First-principles data

| compound | symmetry | functional | bulk modulus [GPa] |
|---|---|---|---|
| NiPtO2 | R-3m | r2SCAN+U | 201 |
| Br8PbTeTl4 | I-4 | r2SCAN+rVV10 | 23 |
| GaMoTc2 | Fm-3m | PBEsol | 267 |
| Bi2MgS5Sn | P3m1 | r2SCAN | 29 |
| F7H3Li2Mg3Rb2 | Immm | r2SCAN+rVV10 | 61 |
| ReS4V | Pnma | r2SCAN+rVV10 | 54 |
| Nb4CoNi | P4/mcc | r2SCAN | 205 |
| moncheite (PtTe2) | - | r2SCAN+D4 | 53 |
| GeK2Pt2 | C2221 | r2SCAN | 46 |
| Ba4Ga6O12Te | I-43m | r2SCAN | 77 |
| FeNi4Ta2 | C2/m | r2SCAN | 218 |
| Bi2Sn2Sr7 | R-3m | r2SCAN | 27 |